Calculated properties

HISS run on SnPt2Y, film with its surfaces parallel to the (10-10) planes, thickness ≈ 12 Å, Ni substituted for the outermost Pt finished: work function Φ = 3.39 eV
DFT-HSE06 run on ZnNiCoTi(110) surface (F-43m), 6.1 Å thick layer finished: work function Φ = 4.50 eV
WC run on Ti3Ru (P4/mmm), (110) surface, 8.6 Å film finished: work function Φ = 3.63 eV
DFT-r2SCAN run on SnIn5Au3(100) surface (Imm2), 9.2 Å thick layer finished: work function Φ = 4.33 eV
DFT (LDA) run on SnNiMn(10-10) surface (P63/mmc), 11.2 Å thick layer finished: work function Φ = 4.81 eV
DFT-r2SCAN run on Ir3PtAl4 (P4/mmm), (110) surface, 4.1 Å film finished: work function Φ = 4.99 eV
DFT-PBEsol run on CoIn2, (101) film, about 8 Å thick finished: work function Φ = 4.38 eV
DFT-HSE06 run on GaZnIrTi(110) surface (F-43m), 6.5 Å thick layer (remark: doubtful) finished: work function Φ = 4.44 eV